Computed values

[PBEsol ΔSCF on r2SCAN+rVV10 geometries] Ru(0001)-(2×2) with 0.25 ML of O in hcp sites, surface Ru atom (bonded to 9 Ru, and to P of the adsorbate; 1.2 Å below the adsorbate-free surface's top heavy atom; one of 2 alike) beside reacted PCl3 (split into ClP (on O and Ru) and 2 × Cl (on Ru)), surface coverage 0.99 nm⁻² (remark: its lab check passed, but had no case like this; other products may be lower): binding energy Eb of the ruthenium 3d5/2 level with respect to the Fermi energy after calibration to one experimental line = 279.75 eV, ΔBE(Ru 3d5/2) vs. the substrate peak = -0.24 eV